First-principles data

gaseous AlCl2(dmp), name: dichloro(3-dimethylaminopropyl)aluminium
functional: ωB97M-V without VV10//ωB97X-D3(BJ)
remark: not checked against measurements
static electronic polarizability (α_xx + α_yy + α_zz)/3: 17.4 Å^3

gaseous RuF, name: ruthenium monofluoride
functional: ωB97M-V without VV10//ωB97X-D3(BJ)
remark: not checked against measurements
static electronic polarizability (α_xx + α_yy + α_zz)/3: 4.97 Å^3

gaseous CaI, name: calcium monoiodide
functional: ωB97M-V without VV10//ωB97X-D3(BJ)
remark: not checked against measurements
static electronic polarizability (α_xx + α_yy + α_zz)/3: 21.7 Å^3

gaseous Mo(O2CH)3, name: tris(formato)molybdenum
functional: ωB97M-V without VV10//ωB97X-D3(BJ)
remark: not checked against measurements
static electronic polarizability (α_xx + α_yy + α_zz)/3: 12.5 Å^3